heterobilayer with HfSe$_2$ on top of polar CuBiP$_2$Se$_6$, √3×√3 on 1×1 coincidence cells with 30° rotation, polar layer strained, dipole flipped from away from HfSe$_2$ to toward it / HSE06 on r2SCAN+rVV10 geometries (remark: not checked against measurements) / variation of the valence band offset (VBO), taken as the edge of HfSe$_2$ minus that of the polar layer: -0.272 eV / change in conduction band offset (HfSe$_2$ CBM minus polar-layer CBM): -0.282 eV / change in the interlayer electrostatic potential offset (mean over HfSe$_2$ atoms minus mean over polar-layer atoms): 0.281 V